DFT results

Compound, Symmetry, Method, Result
MnV(PO4)2, P21/m, r2SCAN+U shifted to the HSE06 gap, static index of refraction (electronic only) 2.06; ε_∞ 4.25; optical constant n at 589 nm 1.97; double refraction at long wavelengths 0.254; Δn(589 nm) 0.894; photon energy hν at the 1 per micron onset of direct absorption 1.55 eV
Cr1 F8 Na2 Sc1, "Cmmm, #65", r2SCAN+U shifted to the HSE06 gap, static index of refraction (electronic only) 1.45; ε_∞ 2.09; optical constant n at 589 nm 1.46; double refraction at long wavelengths 0.075; Δn(589 nm) 0.078; Abbe coefficient 73
Dy3 Na3 Se8 Sn1, "R-3m, #166", r2SCAN+rVV10 shifted to the HSE06 gap, static index of refraction (electronic only) 2.54; ε_∞ 6.44; optical constant n at 589 nm 2.73; double refraction at long wavelengths 0.255; Δn(589 nm) 0.402; photon energy hν at the 1 per micron onset of direct absorption 0.85 eV
Ag1 P1 S3, "C2/m, #12", r2SCAN shifted to the HSE06 gap, static index of refraction (electronic only) 2.40; ε_∞ 5.77; optical constant n at 589 nm 2.57; double refraction at long wavelengths 0.222; Δn(589 nm) 0.292; photon energy hν at the 1 per micron onset of direct absorption 2.67 eV
C8H8N2O4, "P-1, #2", r2SCAN+rVV10 shifted to the HSE06 gap, static index of refraction (electronic only) 1.88; ε_∞ 3.52; optical constant n at 589 nm 2.02; double refraction at long wavelengths 0.712; Δn(589 nm) 0.996; photon energy hν at the 1 per micron onset of direct absorption 3.02 eV
Bi2 Cs1 Pb2 Rb1, "Imm2, #44", r2SCAN shifted to the HSE06 gap with spin–orbit coupling, static index of refraction (electronic only) 4.28; ε_∞ 18.3; optical constant n at 589 nm 2.91; double refraction at long wavelengths 0.371; Δn(589 nm) 0.530; photon energy hν at the 1 per micron onset of direct absorption 0.79 eV
C7H6BrN3O, "P-1, #2", r2SCAN+rVV10 shifted to the HSE06 gap, static index of refraction (electronic only) 1.84; ε_∞ 3.39; optical constant n at 589 nm 1.90; double refraction at long wavelengths 0.591; Δn(589 nm) 0.682; Abbe coefficient 18
Ca3 Ge1 Te4, "Pmn21, #31", r2SCAN+rVV10 shifted to the HSE06 gap, static index of refraction (electronic only) 2.86; ε_∞ 8.20; optical constant n at 589 nm 3.51; double refraction at long wavelengths 0.010; Δn(589 nm) 0.379; photon energy hν at the 1 per micron onset of direct absorption 2.03 eV
Cu1 Fe1 La1 O6, "P1, #1", r2SCAN+U shifted to the HSE06 gap, static index of refraction (electronic only) 2.23; ε_∞ 4.96; optical constant n at 589 nm 2.55; double refraction at long wavelengths 0.323; Δn(589 nm) 0.560; photon energy hν at the 1 per micron onset of direct absorption 2.35 eV
Ag3PdF7, Cm, r2SCAN shifted to the HSE06 gap, static index of refraction (electronic only) 2.31; ε_∞ 5.35; optical constant n at 589 nm 3.47; double refraction at long wavelengths 0.595; Δn(589 nm) 1.913; photon energy hν at the 1 per micron onset of direct absorption 1.80 eV
Cs1 Ge1 S4 Sc1, "P21/m, #11", r2SCAN+rVV10 shifted to the HSE06 gap, static index of refraction (electronic only) 2.25; ε_∞ 5.06; optical constant n at 589 nm 2.36; double refraction at long wavelengths 0.120; Δn(589 nm) 0.156; photon energy hν at the 1 per micron onset of direct absorption 3.11 eV
O22 Si4 Sr4 Ti5, "C2/m, #12", r2SCAN shifted to the HSE06 gap, static index of refraction (electronic only) 1.94; ε_∞ 3.78; optical constant n at 589 nm 1.99; double refraction at long wavelengths 0.101; Δn(589 nm) 0.115; Abbe coefficient 27
HgZn(SCN)4, I-4, r2SCAN shifted to the HSE06 gap, static index of refraction (electronic only) 1.95; ε_∞ 3.79; optical constant n at 589 nm 2.02; double refraction at long wavelengths 0.179; Δn(589 nm) 0.217; Abbe coefficient 17
Ca2Ir3O8, C2/m, r2SCAN shifted to the HSE06 gap, static index of refraction (electronic only) 2.90; ε_∞ 8.43; optical constant n at 589 nm 2.12; double refraction at long wavelengths 1.382; Δn(589 nm) 0.351; photon energy hν at the 1 per micron onset of direct absorption 1.50 eV
F5 Li1 Rb1 Tl1, "C2/c, #15", r2SCAN shifted to the HSE06 gap, static index of refraction (electronic only) 1.47; ε_∞ 2.16; optical constant n at 589 nm 1.48; double refraction at long wavelengths 0.022; Δn(589 nm) 0.023; Abbe coefficient 49
C13H22N2O, P-1, r2SCAN+rVV10 shifted to the HSE06 gap, static index of refraction (electronic only) 1.62; ε_∞ 2.63; optical constant n at 589 nm 1.64; double refraction at long wavelengths 0.075; Δn(589 nm) 0.081; Abbe coefficient 65